Computed values

Task: estimate the MACE-MPA-0 (machine-learned potential) result for Sn2Rh [I4/mcm, #140] (+3% equibiaxial strain in (110)) (remark: without LO-TO splitting).
Answer: top zone-centre optical mode 143 cm^-1